Calculated properties

MACE-MPA-0 (machine-learned potential) run on In3PAs2 (I4/mmm) finished: volume = 22.6 Å³/atom